First-principles data

When a C atom (in a molecule with no bond to the surface; bonded to 3 H and N; one of 3 alike) of intact adsorbed NMe3 on α-cristobalite SiO2(101) with 4.9 single silanols per nm² (coverage 0.61 per nm²) is calculated with r²SCAN on r²SCAN+rVV10 geometries, the ground-state QTAIM charge of C is 0.44 e, the q_Bader(C) with the core hole (hole charge included) is -0.77 e, the core-hole-induced increase in the adsorbate's Bader electron count (overestimates CT) is 0.06 and the highest minus lowest initial-state C 1s core-level shift (CLS) among like atoms is 0.23 eV.